DFT results

Formula & Symmetry & Method & Magnetization M [Bohr magnetons per atom] \\
\hline
Cu$_3$Y$_2$TlO$_6$ & C2/m & r²SCAN+U & 0.0 \\
SnCdRbCsTe$_4$ & Fdd2 & r²SCAN+rVV10 & 0.0 \\
Si$_2$C$_5$ & Pna2$_1$ & DFT-PBEsol & 0.0 \\
Sn$_4$O$_2$IBrF$_2$ & Pmna & DFT (r2SCAN) & 0.0 \\
Ti$_4$SbN$_4$ & I4/mmm & DFT (r2SCAN) & 0.0 \\
Sn$_2$NaKCl$_6$ & R3 & r²SCAN+rVV10 & 0.0 \\
MoCo$_2$Te$_6$ & P$\bar{3}$1m & DFT (r2SCAN) & 0.0 \\
calcite-type aluminium orthoborate & - & hybrid DFT (HSE06) & 0.0 \\
TaNbN3 & R-3 & DFT (r2SCAN) & 0.0 \\
HgTi$_6$B$_8$C & R3m & DFT (r2SCAN) & 0.0 \\
Bi2Sn2Se5 & P-3m1 & HSE06+D3 & 0.0 \\
AgYO$_2$ & P6$_3$/mmc & DFT (r2SCAN) & 0.0 \\
TlHg$_4$Pd$_3$Na & P6/mmm & DFT (r2SCAN) & 0.0 \\
RuReB$_4$ & P$\bar{6}$m2 & DFT (r2SCAN) & 0.0 \\
Bi$_2$Ca$_2$O$_7$ & Imma & DFT (r2SCAN) & 0.0 \\
NiCo$_7$ & P$\bar{6}$m2 & DFT (r2SCAN) & 1.6 \\
Al$_3$ZnIr$_4$ & Im$\bar{3}$m & DFT (r2SCAN) & 0.0 \\
spinel GeSi$_2$N$_4$ & - & DFT-PBEsol & 0.0 \\
CdZn2Se3 & Cmc21 & r²SCAN+rVV10 & 0.0 \\
ScMgNaTeSe$_2$ & R3m & HSEsol & 0.0 \\
calcium metaniobate & C2/m & DFT (r2SCAN) & 0.0 \\
HfPtO$_4$ & Imma & DFT (r2SCAN) & 0.0 \\
RhY$_3$O & Pnma & DFT (r2SCAN) & 0.0 \\
V3Cr3C & Fd-3m & DFT (r2SCAN) & 0.0 \\